When SiGe in P21 is calculated with DFT-r2SCAN, the shortest distance from Si to another atom is 2.351 Å.
When silica in No. 5 is calculated with DFT-PBEsol, the shortest distance from Si to another atom is 1.620 Å.